DFT results

When an atomically thin sheet of Nb1 Pd1 S6 Ta1 is calculated with GGA-PBEsol, the work function is 5.56 eV.